transition-state theory on RPBE//r2SCAN+rVV10 run on bare InAs(111)B surface in its (2×2) phase, reaction PH3(g) → PH2* + H* (dissociative adsorption) at two atoms of one trimer (bare As and bare As), slab model with a 1.92 nm² lateral cell (remark: r2SCAN+rVV10 missed its lab check on barriers) finished: log10 of the rate of crossing the barrier in s⁻¹ (from the gas at 1 Torr, per free site, 400 °C) = -12.1, log10 of the rate of crossing the barrier in s⁻¹ (from the gas at 1 Torr, per free site, 550 °C) = -9.1, log10 of the rate of crossing the barrier in s⁻¹ (from the gas at 1 Torr, per free site, 700 °C) = -7.1
transition-state theory on ωB97M-V//r2SCAN+rVV10 run on Ge(111), with one F on each top Ge atom, etch step (*Ge)3GeF + MeOH(g) → (*Ge)3Ge(OCH3) + HF(g) (MeOH replacing F), 1.25 nm² cell (remark: r2SCAN+rVV10 missed its lab check on barriers; the products lie above the transition state) finished: log10 of the rate of crossing the barrier in s⁻¹ (from the gas at 1 Torr, per free site, 25 °C) = 3.4, log10 of the rate of crossing the barrier in s⁻¹ (from the gas at 1 Torr, per free site, 250 °C) = 2.2, log10 of the rate of crossing the barrier in s⁻¹ (from the gas at 1 Torr, per free site, 600 °C) = 1.8, log10 of the rate constant of crossing the barrier in s⁻¹ (from the adsorbed state, 25 °C) = 4.6, log10 of the rate constant of crossing the barrier in s⁻¹ (from the adsorbed state, 250 °C) = 8.0, log10 of the rate constant of crossing the barrier in s⁻¹ (from the adsorbed state, 600 °C) = 9.8